Calculations on the (100) face of As1 Rh1 Te1 [Pca21] (9.2 Å film) with DFT-HSE06 yield a valence band maximum below the vacuum level of 5.11 eV.